formula & symmetry & method & energy relative to the Pmn21 phase [meV/atom] \\
\hline
orthorhombic HInO2 & Pnnm, No. 58 & SevenNet-l3i5 (machine-learned potential) & 12.22 \\